* LaInAl [P-6m2], (11-20) surface, 11.9 Å film: DFT-HSE06 work function Φ 3.93 eV
* Sc2Te3(100) surface [Fddd, no. 70], 6.1 Å thick: DFT-PBEsol IP 4.72 eV
* TiAu2 [I4/mmm, no. 139], iron replacing titanium, substitution level 1/9: OFR2 (remark: doubtful: it includes the strain energy of another functional's geometry) substitution energy E_sub 1.86 eV
* Y2Hf2Ir3 [R-3m, no. 166]: HISS density of electronic states g(E) within roughly 0.2 eV on either side of the Fermi level 0.254 states/eV per atom
* Ca2PdAu [Fm-3m], (110) surface, 12.5 Å film: DFT-PBEsol work function Φ 2.88 eV
* Ti4MnCo [P2/m, no. 10]: DFT-HSE06 volume per atom 14.1 Å³ per atom
* NiCu(001) surface [C2/m, no. 12], 12.7 Å thick: DFT-PBEsol specific surface energy 2.16 J/m^2
* SrSnF6(001) surface [Fm-3m, no. 225], 8.7 Å thick: DFT-PBEsol IP 9.27 eV
* B20 CrGe [P213], (001) surface, 7.1 Å film: DFT-PBEsol (remark: doubtful) magnetic moment 0.00 μ_B/atom
* Hf2Se, (0001)-oriented film, film thickness ~12 Å: DFT (LDA) work function Φ 4.46 eV
* Pd2GeSi [P4mm, no. 99], platinum replacing palladium (10-fold site), substitution level 1/16: DFT-PBEsol substitution energy E_sub -0.04 eV
* Ti2PdS6 [P-1, no. 2]: HSE06+D3 volume per atom 19.2 Å³ per atom